- trigonal GeNi9Pb2 (P-3m1): HSE12 calculated bandgap energy 0.0 eV
- MgCo (Fd-3m), neutral Co vacancy (site 1 of 2), 24-atom cell, Co-rich: PET-OMat-S (machine-learned potential) ΔE_f 1.6 eV
- rhombohedral BrCuO2(11-20) surface (R-3m), thickness t = 6.3 Å: HSE06 (remark: doubtful: it includes the strain energy of another functional's geometry) surface energy σ 0.3 J m⁻²
- SrNi4In2 (I4/mcm): MACE-MPA-0 (machine-learned potential) arithmetic mean of the Voigt and Reuss shear moduli 27.79 GPa, isotropic Young's modulus in the Voigt–Reuss–Hill (VRH) scheme 73.76 GPa, elastic stiffness coefficient c11 108.4 GPa, elastic stiffness coefficient c12 46.60 GPa, elastic stiffness coefficient c13 49.26 GPa, elastic stiffness coefficient c33 136.2 GPa
- rhombohedral K4N6O12Ru (R-3), V_{N} (q = 0), supercell size: 46 atoms: HSE06 calculated width of the largest electronic gap close to E_F 3.048 eV, calculated energy separation between the highest filled and lowest empty states 3.048 eV, net spin magnetisation per cell 1 μB, largest on-site spin moment 0.343 μB
- La2PdCu3As4 (P-4m2), neutral O interstitial, 30-atom cell, from the pure elements: PBEsol ΔE_f -1.9 eV
- hexagonal IrScTi (P-62m): vdW-DF3-opt1 (remark: doubtful: it includes the strain energy of another functional's geometry) E_f -0.8 eV/atom
- monoclinic Bi2CaO8Ru (P2/m), V_{O} (q = 0) (site 1 of 3), pure-element reservoirs, 24-atom supercell: HSE06 (remark: doubtful: it includes the strain energy of another functional's geometry) ΔE_f 0.4 eV
- tetragonal LaSc3Zn4 (P4/mmm), V_{Sc} (q = 0) (site 2 of 3), pure-element reservoirs, 32-atom supercell: PET-OMat-S (machine-learned potential) ΔE_f 1.4 eV
- orthorhombic Mo2S8VZr (Pmm2), As_{S} (next to 2 Mo and 1 V), 1 in every 16 substituted: r2SCAN+D3(BJ) DOS within ~0.4 eV of E_F 0.549 states/eV per atom
- triclinic As3Fe2Ge5P5Si3 (P1): HSE06 threshold energy for strong absorption (10 per micrometer) 2.489 eV, spectral reflectance at 589 nm 40.33 %, refractive index at 589 nm 4.478, optical extinction coefficient at a wavelength of 589 nm 0.093, refractive index at 193 nm 2.001, optical extinction coefficient at a wavelength of 193 nm 3.333
- orthorhombic B4Co4FeNi3 (Amm2): r²SCAN DOS within ~0.4 eV of E_F 0.629 states/eV per atom, spin polarisation in the vicinity of the Fermi level -52.32 %, largest on-site spin moment 2.716 μB
- orthorhombic Cd3Te4Zn (Pmc2_1), V_{Te} (q = 0) (site 1 of 4), pure-element reservoirs, 32-atom supercell: LDA (remark: doubtful: it includes the strain energy of another functional's geometry) ΔE_f 3.0 eV
- FeAl6Si2 (P-62m): PBEsol incompressibility 104 GPa
- BaPt2 (Fd-3m), Cu substituting for Pt, 1 in 16: r2SCAN+rVV10 substitution energy 1.2 eV
- trigonal C3N3V2Zr4 (P3m1): TASK DOS within ~0.4 eV of E_F 0.332 states/eV per atom, spin polarisation in the vicinity of the Fermi level 22.93 %, largest on-site spin moment 1.817 μB